Within r2SCAN+rVV10, adsorbed WF₆ on bare amorphous InGaZnO₄ (intact molecule, surface coverage 0.86 nm^-2) (remark: partly dissociated, with a bond stretched by over 18%; one small patch, and a learned potential made the glass; a bond of the surface opens) is found to have a shortest F-Zn bond length between adsorbate and surface of 2.19 Å, a shortest F-Ga bond length between adsorbate and surface of 1.84 Å, a shortest W-O bond length between adsorbate and surface of 1.79 Å and a maximum change in W–F bond length upon adsorption of 0.406 Å.